crystal; space group; system; method; result
Fe2 Ge2 Th1; #139; Bi substitutional on Ge (BiGe), on 1 of 10 sublattice sites; OFR2; mean density of states in a window of roughly ±0.4 eV centred on EF 0.765 states/eV per atom
Pt6 Zn5 Zr1 (010); #65; film thickness 12.0 Å; r2SCAN meta-GGA; mean density of states in a window of roughly ±0.2 eV centred on EF 0.475 states/eV per atom
L21 ZrNi2Sn (110); -; film thickness 11.0 Å; r2SCAN meta-GGA; surface energy σ 1.6 J m⁻²
Al1 La1 Mg1 Ni1; -; film with its surfaces parallel to the (110) planes, thickness ≈ 8 Å, indices referred to the ordered cell, Tl substituted for the outermost Al; GGA-PBEsol; "mean NN distance 2.529 Å; vertical distance between the top and bottom atoms 7.022 Å; substituent–host NN distance in the slab 2.628 Å"
Ge1 S4 Sc5; #87; -; GGA-PBEsol; B0 102 GPa
Ca1 Cu1 La1 Te3 (010); #11; film thickness 8.6 Å; HSE06 hybrid DFT; "mean NN distance 2.813 Å; distance between the top and bottom atomic planes of the slab 8.113 Å; smallest interatomic separation 2.524 Å"
Cu3Au-type CrPt3; -; Zn substitutional on Cr (ZnCr), on 1 of 8 sublattice sites; r2SCAN meta-GGA; "mean density of states in a window of roughly ±0.4 eV centred on EF 1.069 states/eV per atom; spin polarization near EF 45.94 %; total magnetization of the cell 20.8 Bohr magnetons; largest local magnetic moment (spin contribution) 3.165 Bohr magnetons"
Ge2 Nb2 Ni1; #12; -; r²SCAN+rVV10; ΔEf -0.5 eV atom⁻¹